First-principles data

1. iron digermanide (Fmmm, #69): DFT (PBEsol) cell length a 4.883 angstrom, b 8.232 angstrom, unit-cell parameter c 8.247 angstrom, volumetric mass density 8.059 g/cc, avg. NN distance r_NN 2.491 angstrom, shortest center-to-vertex distance in the Ge coordination polyhedron 2.515 angstrom [experimental value: FeGe2 (tetragonal, I4/mcm): density = 7.7 g/cm³]
2. BiRu2AsO6 (R3), -1% biaxial strain in the (0001) plane: DFT (PBEsol) cell length a 5.570 angstrom, unit-cell parameter c 12.81 angstrom, volumetric mass density 8.426 g/cc, avg. NN distance r_NN 2.031 angstrom, shortest center-to-vertex distance in the As coordination polyhedron 2.002 angstrom, maximum distance from As to its first-shell neighbors 2.002 angstrom